Calculated properties

Q: What does r2SCAN ΔSCF on r2SCAN+rVV10 geometries give for a surface Cu atom (bonded to H and 9 Cu; level with the adsorbate-free surface's top heavy atom; one of 2 alike) beside the adsorbed product of the step NH2* → NH* + H* (earlier: NH2 is adsorbed alone) on bare (111)-oriented copper surface (surface coverage 1.14 nm⁻²) (remark: the product may have lower forms)?
A: The E_B(Cu 2p3/2) (E_F = 0, calibrated to one experimental line) is 932.70 eV, the Cu 2p3/2 relative binding energy (substrate line set to zero) is -0.10 eV, the Cu 2p3/2 BE shift from the substrate line (initial-state part only) is -0.12 eV and the final-state term of ΔE_B(Cu 2p3/2) relative to the substrate peak is 0.02 eV.